Computed values

crystal	symmetry	functional	remark	mixing enthalpy with respect to P4/mmm Ti2ZrCo3 and P4/mmm Ti2ZrRh3 [meV atom⁻¹]
Rh2CoZrTi2	I4mm	r2SCAN	doubtful: it includes the strain energy of another functional's geometry	-14.93